Calculated properties

Formula & Symmetry & Theory & Result \\
\hline
IrK$_2$O$_4$Rb$_2$ & C2/m, #12 & r2SCAN shifted to the HSE06 gap & calculated onset above band gap 0.01 eV; onset of direct absorption at 10 per μm 4.02 eV; direct absorption at 589 nm 0.00 per μm; efficiency of an ideal solar cell 0.5 μm thick by direct absorption 6.9 % \\
C2I2F4 & P21/c & r2SCAN+rVV10 & electrons per atom (filled shells, C 2p) 1.7; band centre from the valence band top (filled shells, C 2p) -7.21 eV; electrons per atom (filled shells, I 5p) 4.9; band centre from the valence band top (filled shells, I 5p) -0.85 eV; electrons per atom (filled shells, F 2p) 5.2; band centre from the valence band top (filled shells, F 2p) -5.94 eV \\
Ir$_2$S$_2$Sc$_7$ & Imm2, #44 & r2SCAN meta-GGA & reflectance (450 nm) 34 %; reflectance (550 nm) 40 %; reflectance (633 nm) 47 %; reflectance (650 nm) 47 % \\
SrY2PtO5 & P4/mbm & r2SCAN meta-GGA & distance to the next valence band 0.00 eV \\
Ni$_2$SeTe$_3$ & C2/m, #12 & r2SCAN+rVV10 & reflectance (450 nm) 57 %; reflectance (550 nm) 69 %; reflectance (633 nm) 67 %; reflectance (650 nm) 67 % \\
C$_6$H$_6$CuN$_8$O$_4$ & P2$_1$/c, #14 & r2SCAN+rVV10 & electrons per atom (filled shells, N 2p) 2.9; band centre from the valence band top (filled shells, N 2p) -4.94 eV; electrons per atom (filled shells, H 1s) 0.6; band centre from the valence band top (filled shells, H 1s) -6.64 eV \\
SrTi8S16 & P-3m1 & r2SCAN+rVV10 & volume 20.9 Å³ per atom \\
CaCl$_6$Pa & C2/m, #12 & r2SCAN+rVV10 shifted to the HSE06 gap & refractive index at 589 nm (along b) 1.70; refractive index at 589 nm (at 35° from c) 1.73; refractive index at 589 nm (at 50° from a) 1.75 \\
HoNiP & P6$_3$/mmc, #194 & r2SCAN meta-GGA & resistivity times mean free path along worst axis 18.4 ×10⁻¹⁶ Ω m² \\
Au$_2$CLa$_6$O & P2$_1$/c, #14 & r2SCAN meta-GGA & nearest neighbours (La–C) 2.61 Å; nearest neighbours (La–O) 2.63 Å; nearest neighbours (La–Au) 3.07 Å \\
Cu$_2$MnTe$_4$ & Imma, #74 & r2SCAN meta-GGA & mean Bader basin volume (Cu) 15.1 Å³; mean Bader basin volume (Mn) 12.4 Å³; mean Bader basin volume (Te) 32.6 Å³ \\
Al$_2$Cu$_2$NiPdTi$_2$ & P$\bar{4}$m2, #115 & r2SCAN meta-GGA & absorption of a small sphere in water (400 to 700 nm) 14 μm²/μm³; absorption of a small sphere in water (700 to 1350 nm) 5.8 μm²/μm³ \\
Ca4PNBr2 & P2/m & r2SCAN+SOC & valence spin splitting 0.00 meV; valence spin splitting coefficient α 0.00 eV Å; conduction spin splitting 0.00 meV; conduction spin splitting coefficient α 0.00 eV Å \\
CaNi$_2$Si$_3$ & C2/m, #12 & r2SCAN meta-GGA & energy of formation -0.53 eV per atom \\
Sc2FeAl3 & P63/mmc & r2SCAN meta-GGA & states at the Fermi level per eV per atom of its element (Sc 3d) 0.98; states at the Fermi level per eV per atom of its element (Fe 3d) 1.10; states at the Fermi level per eV per atom of its element (Al 3p) 0.19 \\
C$_9$H$_{12}$F$_9$OP & R3c, #161 & r2SCAN+rVV10 shifted to the HSE06 gap & onset of direct absorption at 1 per μm 7.84 eV; calculated onset above band gap 0.38 eV; onset of direct absorption at 10 per μm 9.20 eV; direct absorption at 589 nm 0.00 per μm; efficiency of an ideal solar cell 0.5 μm thick by direct absorption 0.0 % \\
LaRh$_2$Zn$_9$ & I4$_1$/amd, #141 & r2SCAN meta-GGA & colour CIELAB (L*) 82; colour CIELAB (a*) -1; colour CIELAB (b*) 3; colour CIELAB (C*) 3 \\
AuLi$_2$Sb & F$\bar{4}$3m, #216 & r2SCAN meta-GGA & states at the Fermi level 0.049 per eV per atom \\
AuK$_5$O$_2$Se & P4/mmm, #123 & r2SCAN+rVV10 & nearest neighbours (Au–O) 2.00 Å; nearest neighbours (K–O) 2.54 Å; nearest neighbours (K–Se) 3.46 Å \\
C$_{34}$H$_{32}$N$_2$S$_2$ & P$\bar{1}$, #2 & r2SCAN+rVV10 & field gradient Vzz (N) -12.3 ×10²¹ V/m²; field gradient's asymmetry (N) 0.06; quadrupole coupling size (N) 6.10 MHz; highest NQR line (N) 4.66 MHz; field gradient Vzz (S) 18.4 ×10²¹ V/m²; field gradient's asymmetry (S) 0.92 \\
Ag$_5$GaZn & P4/mmm, #123 & r2SCAN meta-GGA & energy of formation 0.08 eV per atom \\
AcPa9O20 & P-1 & r2SCAN meta-GGA & plasma frequency 0.23 eV; rms Fermi velocity 0.50 ×10⁵ m/s; resistivity times mean free path 524 ×10⁻¹⁶ Ω m²; lowest plasma frequency 0.17 eV; highest plasma frequency 0.27 eV; resistivity times mean free path along best axis 391 ×10⁻¹⁶ Ω m² \\
LaRu$_2$Zn$_3$ & P6/mmm, #191 & r2SCAN meta-GGA & mean Bader charge (La) 1.38 e; mean Bader charge (Ru) -0.66 e; mean Bader charge (Zn) -0.02 e \\
AsCaSbSrZn & Cmc2$_1$, #36 & r2SCAN+rVV10 & electron mass (along c) 0.44 m_e; electron mass (along a) 0.50 m_e; electron mass (along b) 1.8 m_e \\